## Si(CH3)3(N(C(CH3)(NCH(CH3)2))(CH(CH3)2)) adsorbed on Co(0001)
rev-vdW-DF2 results
remark: this method missed its lab check
surface binding energy of the adsorbate, E_b (negative if bound): -0.95 eV
ΔE_form (ref. CH4(g), NH3(g), SiH4(g), H2(g)): 6.31 eV

## AlMe3 adsorbed on AlN(0001), with OH on three in four of the top Al atoms and H2O on the rest, coverage 1.00 per nm², intact
r2SCAN+rVV10 results
remark: not checked against measurements; the slab has an unscreened polarization field; counts from the monomer, though the vapour can be largely dimers; the surface is metastable, as it has a lower form
adsorption energy, negative when adsorption is favourable: -1.38 eV

## CH3 on TiN(111) with surface NH groups at full coverage in the next nitrogen lattice positions, coverage 1.08 per nm², intact
r2SCAN+rVV10 results
remark: not checked against measurements; an idealized termination; at best metastable, as a reacted form is lower in r2SCAN+rVV10; a bond of the surface opens
adsorption energy, negative when adsorption is favourable: -1.30 eV

## AlEt3 adsorbed on Ir(111), with a quarter layer of O in fcc hollows (2×2), coverage 0.98 per nm², intact
rev-vdW-DF2 results
remark: not checked against measurements; counts from the monomer, though the vapour can be largely dimers; at best metastable, as a reacted form is lower in r2SCAN+rVV10
adsorption energy, negative when adsorption is favourable: -2.02 eV